[ωB97M-V//r2SCAN+rVV10] amorphous SiO2 surface bearing 4.1 OH groups per nm², reaction O-H* + O-Zr(NMe2)3* → (O)2Zr(NMe2)2* + HNMe2 (later ligand exchange; following O-H* + Zr(NMe2)4 → O-Zr(NMe2)3* + HNMe2; the grafted Zr is bonded to one O of the surface), 1.45 nm² cell (remark: r2SCAN+rVV10 missed its lab check on barriers; may be largely strain; one patch of a glass that a learned potential made): activation energy barrier (E_a) = 0.19 eV
[RPBE//r2SCAN+rVV10] Si(111) with one F bonded to every outermost Si atom, etch step (*Si)3SiF + Cl(g) → (*Si)2SiClF + *Si• (Cl• breaking the Si-Si back bond), 1.15 nm² cell (remark: r2SCAN+rVV10 missed its lab check on barriers; a barrierless path may exist; its electronic state is in doubt; semilocal DFT tends to lower or remove radicals' barriers; the saddle may be that of another motion): barrier height above an intermediate = 0.34 eV, E_a,reverse relative to an intermediate = 0.37 eV, overall activation barrier (maximum energy increase from any state to a subsequent one) = 0.34 eV
[HSE06-D3(BJ)//r2SCAN+rVV10] H-covered Si0.5Ge0.5(001)-2×1, strained to the lattice of Si (−2.0%), reaction H* + H* → H2(g) (recombinative desorption) at the two atoms of one dimer (Si-H and Si-H), 2.36 nm² cell (remark: r2SCAN+rVV10 missed its lab check on barriers; one random arrangement of the alloy): activation energy barrier (E_a) = 2.64 eV, activation energy of the reverse reaction starting from the adsorbed products = 0.58 eV
[r2SCAN+rVV10] H-passivated AlN(0001), reaction AlCl3(g) + H* → AlCl2* + HCl(g) (exchange with a surface group; the molecule's Cl atom bonds to the surface group's H atom, and the rest of the molecule stays on the surface) at a surface Al atom, H on three top atoms in four, 1.00 nm² cell (remark: not checked against measurements; a higher saddle may lie on the way; a lower path may exist; the barrier may be largely the molecule's release from another site): activation barrier relative to the adsorbed state = 2.93 eV, transition state energy with respect to the isolated reactants = -0.17 eV, activation energy of the reverse reaction starting from the adsorbed products = 0.56 eV